DFT results

Crystal  Space group  Method  Result
MnSn4  I4/mmm  r²SCAN+rVV10  V/N 25.1 Å3/atom
CuAu-type copper gallium disulfide  -  AMSET without the carriers' screening of phonons (r²SCAN's bands fitted to HSE06's, with spin-orbit coupling)  electron mobility at 600 K (AMSET) 136 cm²/(V s); AMSET power factor at 600 K and optimal electron doping 6.1 μW/(cm K²); Seebeck coefficient calculated with AMSET at 600 K and an electron concentration of 10¹⁹ cm⁻³ -195 uV/K; zT_max (n-type, 600 K, assumed κ_lat) 0.29; AMSET electron mobility along the second-best axis at 600 K 142 cm²/(V s); polar optical phonon scattering rate of electrons in the pure crystal at 600 K 53.8 per ps
LiTiS2  R3m  LDA  net magnetic moment μ 0.00 μB per atom
Zn2SiS4  I-4  r²SCANh  theoretical band gap 3.86 eV